First-principles data

PBEsol on HSE06 geometries predicts that the B_Al-V_Al complex in aluminum nitride (charge -1, spin 1, about C1 symmetry, nucleus: Al with 4 N at 1.88 to 1.94 Å, 1.94 Å from the atom with the most spin) (remark: the isotropic part lacks core polarization) has a ²⁷Al Fermi contact coupling A_iso of -11.5 MHz and a ²⁷Al anisotropic hyperfine constant b (A∥ = a + 2b) of 0.30 MHz. HSE06 predicts that the C_Al-C_Al complex in α-alumina in R-3c (charge +3, spin 1/2, about C1 symmetry, nucleus: Al with 5 O at 1.82 to 1.99 Å, 1.99 Å from the atom with the most spin) (remark: the isotropic part lacks core polarization) has a ²⁷Al Fermi contact coupling A_iso of -13.3 MHz and a ²⁷Al anisotropic hyperfine constant b (A∥ = a + 2b) of 0.98 MHz.